- 4H-SiC, silicon self-interstitial (Si(i)), 4H polytype, -2 charge state, C1 symmetry: RPBE at r2SCAN's lattice (remark: further local modes may be missing) mean Si–C distance (defect Si to 2 C neighbours) 1.863 angstrom